Calculated properties

transition-state theory on ωB97M-V//r2SCAN+rVV10 predicts that the reaction Ru(tmm)(CO)3 → Ru(tmm)(CO)2* + CO (Ru(tmm)(CO)3 = tricarbonyl(trimethylenemethane)ruthenium) at a full inhibitor layer of acetylacetone (enol) (bound by Hacac + NH2* → C5H7O2* + NH3; 3.4 per nm²), less one molecule per cell, on amorphous Si3N4 with 4.3 NH2 and 4.3 NH per nm² (1.16 nm² cell, gas at 10 Pa) (remark: not checked against measurements; from a constrained structure, not a true saddle; its edge-sharing tetrahedra may be unusually reactive; one patch of a glass that a learned potential made; the slab has a lower form; with estimated vibrations) has a log10 of the rate constant from the adsorbed state in s⁻¹ at 250 °C of -2.6.
transition-state theory on rev-vdW-DF2//r2SCAN+rVV10 gives the reaction Ru(PhEt)(Et-chd) → Ru(PhEt)* + Et-chd* (Ru(PhEt)(Et-chd) = (1-ethyl-1,4-cyclohexadiene)(ethylbenzene)ruthenium) on clean W(110) (1.13 nm² periodic slab, gas held at 10 Pa) (remark: this method missed its lab check on sticking probabilities; crowded by its periodic images; from a constrained structure, not a true saddle; the adsorbed molecule has a nearly broken bond; with estimated vibrations) a log10 of the rate constant from the adsorbed state in s⁻¹ at 250 °C of 6.6.
transition-state theory on rev-vdW-DF2//r2SCAN+rVV10 gives the reaction BCl3 → BCl2* + Cl* on H-terminated Si(100)-(2×1), one H per surface dimer atom (1.18 nm² periodic slab, gas held at 10 Pa) (remark: this method missed its lab check on sticking probabilities; with estimated vibrations) a log10 of the rate constant from the adsorbed state in s⁻¹ at 250 °C of -5.1.
transition-state theory on rev-vdW-DF2//r2SCAN+rVV10 gives the reaction O-[C3H7Cl2Si]* + MoO2Cl2 → O-MoOCl2(O[C3H7Cl2Si])* at a full inhibitor layer of trichloro(propyl)silane (bound by Si(nPr)Cl3 + H* → SiC3H7Cl2* + HCl; 2.7 per nm²) on non-crystalline Al2O3 with 7.2 surface OH groups per square nanometer (1.11 nm² periodic slab, gas held at 10 Pa) (remark: not checked against measurements; an unconfirmed saddle; one patch of a glass that a learned potential made; the slab has a lower form; with estimated vibrations) a log10 of the rate constant from the adsorbed state in s⁻¹ at 400 °C of 3.4.